Simulation summary

1. TiWGe (titanium tungsten germanide) (space group P-62m, no. 189): DFT (r2SCAN) (remark: doubtful: it includes the strain energy of another functional's geometry) formation energy -0.27 eV/atom